DFT results

YCuPbS₃ (Pnma, orthorhombic) | HSE06 hybrid DFT | lattice constant a: 10.27 Å | lattice constant b: 3.928 Å | lattice constant c: 12.97 Å
Ti₄P₃ (I4̄3d, cubic), Se atom occupying a P lattice site (Se(P)), site fraction 1/12 | mBEEF | substitution energy: 0.87 eV
TiBrI₂ (Amm2, orthorhombic), Hf atom occupying a Ti lattice site (Hf(Ti)), site fraction 1/8 | rev-vdW-DF2 (remark: doubtful: this method may have relaxed the cell to another structure than the given one) | density of states within about 0.4 eV of the Fermi level: 0.922 states/eV per atom
Sn₃Ge₄C (112̄0) (P3m1, trigonal), 4.0 Å thin film | r2SCAN meta-GGA | work function: 4.52 eV
BaSrRhGe (R3m, rhombohedral) | PET-MAD-S 1.6 (machine-learned potential) | volume: 34.4 Å³ per atom
SrGa₂B₂O₇ (R32, rhombohedral), Ge atom occupying a Ga lattice site (Ge(Ga)), doped with 25% germanium | r2SCAN meta-GGA (remark: doubtful) | net spin moment of the cell: 0.440 μB | largest spin moment on one atom: 0.077 μB
filled beta-Mn-type Mo₃Pd₂N (001), 6.8 Å thin film | r2SCAN+SOC (remark: doubtful: it includes the strain energy of another functional's geometry) | surface energy: 2.72 J/m²
La₂CoAuC (P4/mmm, tetragonal) | r2SCAN meta-GGA | volume: 20.9 Å³ per atom
ScHf₂N₃ (101̄0) (P3̄m1, trigonal), 11.0 Å thin film | PET-OMAD-S (machine-learned potential) | surface energy: 3.25 J/m²
Cs₂OsCl₆ (Fm3̄m, cubic) | HSE06 hybrid DFT (remark: doubtful: the run may have ended in a false, metastable or unconverged electronic or spin state) | calculated band gap: 0.00 eV
Zr₃PdNi₃As₄ (Pm, monoclinic), neutral As monovacancy (V(As)) (next to 2 Ni, 2 Pd and 3 Zr), supercell of 33 atoms | HISS | density of states within about 0.4 eV of the Fermi level: 0.264 states/eV per atom
BaCdOS (112̄0) (P6₃mc, hexagonal), 8.3 Å thin film | HSE06 hybrid DFT | calculated band gap: 3.18 eV
MnB4, (010) film, about 11 Å thick, with Al for the outermost B | HSE06 hybrid DFT | calculated band gap: 0.00 eV
MgZnSe₂ (Pna2₁, orthorhombic) | r2SCAN meta-GGA | formation energy: -1.15 eV per atom
Zr4CoPt (P4/mcc), (101) surface, 8.3 Å film | HSE12+SOC | density of states within about 0.2 eV of the Fermi level: 0.611 states/eV per atom
Ga₂Al₂NP₃ (R3m, rhombohedral), neutral P monovacancy (V(P)) (next to 3 Al and 1 Ga), supercell of 32 atoms | HSE06 hybrid DFT | calculated widest gap near the Fermi level: 0.357 eV | calculated gap between filled and empty levels: 0.000 eV
Hf₄ZrS₆Se₄ (P3m1, trigonal), Te atom occupying a Se lattice site (Te(Se)) (site 2 of 4), site fraction 1/12 | HSE06+D3(BJ) | calculated widest gap near the Fermi level: 0.836 eV | calculated gap between filled and empty levels: 0.836 eV
HfSe₃ (P2₁/m, monoclinic), Cd atom occupying a Se lattice site (Cd(Se)) (site 2 of 3), site fraction 1/24 | HSE06+D3(BJ) | substitution energy: 0.41 eV
SrZn₂ (P6/mmm, hexagonal) | HSE06 hybrid DFT (remark: doubtful: it includes the strain energy of another functional's geometry) | formation energy: -0.19 eV per atom
InBi (P4/nmm, tetragonal) | BEEF-vdW | density of states within about 0.4 eV of the Fermi level: 0.354 states/eV per atom
Mg₄Y₃Cu₂, slab model of the (001) surface, slab thickness of about 8 Å, indexed in the ordered cell, Y atoms nearest the surface replaced with Lu | BEEF-vdW (remark: doubtful) | density of states within about 0.2 eV of the Fermi level: 0.743 states/eV per atom
LaIrRhSnP (P4/nmm, tetragonal) | PET-OMat-S (machine-learned potential) | bulk modulus: 139 GPa
Ti₅Si₄ (P4₁2₁2, tetragonal), Al atom occupying a Si lattice site (Al(Si)) (site 2 of 2), site fraction 1/16 | MACE-MPA-0 (machine-learned potential) | substitution energy: 1.15 eV
Ba₃MoO₆ (R3̄, rhombohedral) | PET-MAD-S 1.6+D3(BJ) (machine-learned potential) | shear modulus (Hill average): 23.72 GPa | Young's modulus (Hill average): 65.56 GPa | elastic constant C11: 132.5 GPa | elastic constant C12: 69.95 GPa | elastic constant C13: 75.62 GPa | elastic constant C33: 126.7 GPa
CrSn₂ (Fddd, orthorhombic) | DFT (PBEsol) (remark: not the ground state) | calculated band gap: 0.00 eV
Rb₅H₃Cl₂ (010) (C2/m, monoclinic), 6.5 Å thin film | HSE12s (remark: doubtful: the cells may differ in a second way, such as a distortion that only some of them made, so their differences needn't come from the stated change) | ionization potential: 4.04 eV
Sc3Zr (P4/mmm), (110) surface, 4.5 Å film | DFT (PBEsol) | density of states within about 0.2 eV of the Fermi level: 2.073 states/eV per atom
ScMnS2 (P4/mmm) | r2SCAN+rVV10 | density of states within about 0.4 eV of the Fermi level: 0.371 states/eV per atom | spin polarisation near the Fermi level: -49.14 % | largest spin moment on one atom: 4.274 μB
Al₂PSb (R3m, rhombohedral), Ge atom occupying a Sb lattice site (Ge(Sb)) (site 2 of 2), site fraction 1/8 | r2SCAN meta-GGA (remark: doubtful: the moment doesn't fit the electron count, so bands are partly filled on this k-mesh) | net spin moment of the cell: 0.556 μB | largest spin moment on one atom: 0.068 μB
Ge₂As₂Te₅ (P3̄m1, trigonal), Bi atom occupying an As lattice site (Bi(As)), site fraction 1/8 | DFT-LDA (remark: doubtful: it includes the strain energy of another functional's geometry) | substitution energy: -0.21 eV
CaGa₂Al (001) (Pnma, orthorhombic), 5.6 Å thin film | DFT (PBEsol) | density of states within about 0.2 eV of the Fermi level: 0.396 states/eV per atom
Ba2RuN2 (I4/mmm) | HSE06 hybrid DFT | calculated widest gap near the Fermi level: 0.295 eV | calculated gap between filled and empty levels: 0.295 eV